Computed values

Formula	Symmetry	System	Method	Remark	Result
BaCeCo2O6	P4/mmm, No. 123	at p = 2 GPa	PET-OMat-S (machine-learned potential)	-	mean atomic volume 11 Å3/atom
BaYPdNiO5	P4mm	at 5 GPa	r²SCAN	-	a 3.884 Å; length of lattice vector c 7.411 Å; ρ 7.002 g cm⁻³; mean nearest-neighbor separation 2.079 Å; shortest Ba–neighbor distance in the first coordination shell 2.748 Å; first-shell Ba bond distance (max.) 2.948 Å
FeTa2TeS5	Cm	-	rVV10	-	near-Fermi-level density of states (DOS, window half-width ≈ 0.2 eV) 0.352 states/eV per atom; spin polarisation of the electronic states near the Fermi level -50.56 %; max. atomic spin moment ms 2.135 Bohr magnetons
CoNi7Si2Ge2	Pm	+2% biaxial strain in the (010) plane	r²SCAN	-	near-Fermi-level density of states (DOS, window half-width ≈ 0.4 eV) 0.421 states/eV per atom; E_strained − E_unstrained 6.042 meV per atom; half-trace of the in-plane stress tensor (compression negative) 4.222 GPa
Pb2Bi2S3Po2	P-3m1	-	mBEEF	-	mh* (harmonic average over directions) 0.137 m₀
PbCd4S5	Imm2, No. 44	-	mBJ	-	average electron effective mass 0.70 m₀
C22H10Cl4N2	P-1, No. 2	at p = 2 GPa	r2SCAN+D3(BJ)	-	a 6.834 Å; lattice constant b 8.260 Å; length of lattice vector c 8.462 Å; ρ 1.796 g cm⁻³; mean nearest-neighbor separation 1.236 Å; shortest H–neighbor distance in the first coordination shell 1.081 Å
Zn8Sn	I4/mmm	on the lattice of Cu8Sn	HSE06	-	near-Fermi-level density of states (DOS, window half-width ≈ 0.2 eV) 0.225 states/eV per atom
ScAuTe2	R-3m	-	LDA (VWN)	-	calculated band gap 0.0 eV
CoIn2Ni2	I4mm, No. 107	-	HSE06	-	calculated band gap 0.0 eV
Co4NiCu	P3m1	-	LDA	-	near-Fermi-level density of states (DOS, window half-width ≈ 0.2 eV) 0.976 states/eV per atom; spin polarisation of the electronic states near the Fermi level -66.62 %; max. atomic spin moment ms 1.625 Bohr magnetons
Mo3Cr2	P4/mmm	+2.4% uniaxial strain along [001], other dimensions held	PBEsol	-	calculated band gap 0.0 eV
Fe3Co3Pt2	Fmmm, No. 69	(010) biaxial strain, ε = -0.75%	HSE06	doubtful: the cells may be in different spin or electronic states, so their differences needn't come from the stated change	near-Fermi-level density of states (DOS, window half-width ≈ 0.2 eV) 0.226 states/eV per atom; spin polarisation of the electronic states near the Fermi level -36.36 %; max. atomic spin moment ms 3.369 Bohr magnetons
CoPt2Ge4	C2/m, No. 12	-	PBEsol	-	near-Fermi-level density of states (DOS, window half-width ≈ 0.2 eV) 0.326 states/eV per atom
Ta2Si6C7Ge	R3m, No. 160	-	PET-OMAD-S (machine-learned potential)	-	mean atomic volume 12 Å3/atom
KCaTa2O6	Fm-3m, No. 225	-	MACE-MPA-0 (machine-learned potential)	without LO-TO splitting	highest Γ-point phonon frequency 784 1/cm
elemental ruthenium	-	-	WC	-	near-Fermi-level density of states (DOS, window half-width ≈ 0.2 eV) 0.765 states/eV per atom; avg. Fermi velocity vF 6.999 10⁵ m/s
Mn2Fe5Ni3	P2/m, No. 10	-	MEAM (force field)	-	B0 166 GPa
KB2AsO6	R-3, No. 148	-	PBEsol	without LO-TO splitting	highest Γ-point phonon frequency 1216 1/cm
MnTaSe3	P21/m, No. 11	-	r2SCAN+rVV10	doubtful: it relaxed to a cell whose proportions differ from the given one's by over 8%	total magnetic moment per atom 0.0 Bohr magnetons per atom
C4H10N12O8	C2/c, No. 15	at p = 1.5 GPa	rVV10	doubtful: the k-points may have missed a band edge, or a crossing of bands	mh* (harmonic average over directions) 2.132 m₀
PuGe3	Pm-3m, No. 221	-	PET-OMat-S (machine-learned potential)	not the ground state	mean atomic volume 18 Å3/atom
Rb4ZrTiSb4	I222	-	DD-RSH-CAM	-	calculated minimum direct band gap 0.856 eV
Ti2IrPtNi2Al2	P-4m2, No. 115	-	BLYP	-	near-Fermi-level density of states (DOS, window half-width ≈ 0.2 eV) 0.845 states/eV per atom